Calculated properties

According to hybrid DFT (HSE06), Ir2SnSe5 in No. 10 has a calculated minimum direct band gap of 1.41 eV, a calculated energy gap including spin-orbit interaction of 1.14 eV and a calculated SOC-corrected minimum direct gap of 1.42 eV. At the hybrid DFT (HSE06) level, CuRb4CsSb2 in No. 166 shows a calculated minimum direct band gap of 1.84 eV, a calculated energy gap including spin-orbit interaction of 1.40 eV and a calculated SOC-corrected minimum direct gap of 1.70 eV. At the DFT (r2SCAN) level, Mg2Li2TeO6 in No. 12 shows a calculated minimum direct band gap of 4.38 eV and a calculated energy gap including spin-orbit interaction of 3.95 eV. At the r2SCAN+U level, CrPbKF6 in No. 163 shows a calculated minimum direct band gap of 3.66 eV and a calculated energy gap including spin-orbit interaction of 3.28 eV. At the hybrid DFT (HSE06) level, RhRaF5 in No. 71 shows a calculated minimum direct band gap of 2.53 eV, a calculated energy gap including spin-orbit interaction of 2.28 eV and a calculated SOC-corrected minimum direct gap of 2.54 eV. At the hybrid DFT (HSE06) level, TiSeS in No. 11 shows a calculated minimum direct band gap of 0.43 eV, a calculated energy gap including spin-orbit interaction of 0.07 eV and a calculated SOC-corrected minimum direct gap of 0.36 eV. At the hybrid DFT (HSE06) level, Li3Mg5GeBi3 in R3m shows a calculated minimum direct band gap of 1.12 eV, a calculated energy gap including spin-orbit interaction of 0.44 eV and a calculated SOC-corrected minimum direct gap of 0.56 eV. According to r2SCAN+rVV10, C4H5LiO6 in P21 has a calculated minimum direct band gap of 5.06 eV. According to hybrid DFT (HSE06), NiZn4Se5 in No. 1 has a calculated minimum direct band gap of 2.02 eV. At the DFT (r2SCAN) level, VAlSrO5 in No. 15 shows a calculated minimum direct band gap of 2.67 eV. According to hybrid DFT (HSE06), TlCeI4 in C2/m has a calculated minimum direct band gap of 2.86 eV. At the hybrid DFT (HSE06) level, Pu3CuTl2O12 in No. 12 shows a calculated minimum direct band gap of 2.37 eV. According to hybrid DFT (HSE06), C7H4Ag3O5P in No. 14 has a calculated minimum direct band gap of 3.17 eV and a calculated energy gap including spin-orbit interaction of 3.11 eV. According to hybrid DFT (HSE06), InAg2YO4 in No. 164 has a calculated minimum direct band gap of 2.96 eV and a calculated energy gap including spin-orbit interaction of 2.05 eV. At the DFT (r2SCAN) level, GaLiF4 in No. 65 shows a calculated minimum direct band gap of 6.62 eV. According to hybrid DFT (HSE06), C16H12FeO2Se in No. 2 has a calculated minimum direct band gap of 2.75 eV and a calculated energy gap including spin-orbit interaction of 2.73 eV. At the hybrid DFT (HSE06) level, SnZnBa2 in No. 225 shows a calculated minimum direct band gap of 0.38 eV, a calculated energy gap including spin-orbit interaction of 0.12 eV and a calculated SOC-corrected minimum direct gap of 0.33 eV. According to hybrid DFT (HSE06), V4O7F5 in No. 1 has a calculated minimum direct band gap of 2.57 eV. According to hybrid DFT (HSE06), C7H10BrNO4S in No. 2 has a calculated minimum direct band gap of 5.21 eV and a calculated energy gap including spin-orbit interaction of 4.96 eV. At the r2SCAN+rVV10 level, C3H7NO5 in No. 14 shows a calculated minimum direct band gap of 5.29 eV. According to hybrid DFT (HSE06), Co3La2SrO9 in No. 15 has a calculated minimum direct band gap of 0.62 eV. According to r2SCAN+rVV10, SnZnCsBr5 in No. 15 has a calculated minimum direct band gap of 2.42 eV and a calculated energy gap including spin-orbit interaction of 2.15 eV. At the hybrid DFT (HSE06) level, NpCu2CeO2S2 in No. 99 shows a calculated minimum direct band gap of 2.22 eV. At the r2SCAN+U level, Ni2Na2KO4 in No. 14 shows a calculated minimum direct band gap of 1.03 eV.